Calculated properties

an O vacancy with added 2 H near the interface of amorphous Al2O3 on bixbyite In2O3(001) (0.0 Å into the bixbyite In2O3 from interface 1) was studied in TASK (remark: one site in one model; one charge is only metastable; the passivant doesn't stay bonded at the defect; its depth differs with its charge; the same calculation in HSE06 missed its lab check), where its EV-referenced ε(+3/+2) of bixbyite In2O3 equals -1.04 eV.